{"compound": "a regular Si-Si bond with added H and OH near the interface of nitrided SiO2 on Si(001)", "system": "1.2 Å into the Si from interface 1", "method": "HISS", "remark": "one site in one model; a lower structure may be missing; not checked against measurements", "passivation reaction energy (negative if exothermic) exchanging atoms with H2 molecules and O2 molecules (Fermi level at mid-gap of Si) [eV]": -3.46, "passivation reaction energy (negative if exothermic) from H2O (Fermi level at mid-gap of Si) [eV]": -0.7}